{"compound": "LaCeCl6", "space_group": "P-6", "method": "DFT-PBEsol", "net magnetic moment μ [Bohr magnetons per atom]": 0.1}
{"compound": "VS₂", "space_group": "I-42d", "method": "TPSS", "net magnetic moment μ [Bohr magnetons per atom]": 0.3}
{"compound": "TaS₂", "system": "2D sheet, bilayer, 0° twist, S over deeper-lying S", "method": "DFT (LDA)", "WF [eV]": 5.2}
{"compound": "HfSeTe", "system": "2D sheet", "method": "PBE+D3(BJ)", "lattice parameter a [Å]": 3.818, "average nearest-neighbor distance [Å]": 2.740, "out-of-plane distance between the outermost atoms [Å]": 3.368}
{"compound": "SrBaHf2O6", "space_group": "P4/mmm", "method": "MACE-MPA-0 (machine-learned potential)", "ΔEf [eV atom⁻¹]": -3.5}
{"compound": "CrMnN₂F₂", "space_group": "Cmmm", "system": "1:1 superlattice", "method": "MS2", "net magnetic moment μ [Bohr magnetons per atom]": 0.8}
{"compound": "Cu₂NiCo", "space_group": "P2/c", "system": "2:2 superlattice", "method": "MACE-MPA-0 (machine-learned potential)", "bulk elastic modulus [GPa]": 161}
{"compound": "Zn₂Cd₄Se₃S₃", "space_group": "Pc", "system": "2:2 superlattice", "method": "PBE+D3(BJ)", "orientationally averaged effective hole mass (harmonic average) [m_e]": 0.258}